crystal, symmetry, system, method, E_surf [J m-2]
Y-Ni-In compound Y2NiIn, P4/mmm, "(110) surface plane, 12.0 Å film", DFT (r2SCAN), 1.0